| Crystal | Space group | System | Theory | VBM depth below vacuum [eV] |
|---|---|---|---|---|
| SnSeS | Imma | (110) facet, 10.6 Å thick film | HSE06@PBE | 6.36 |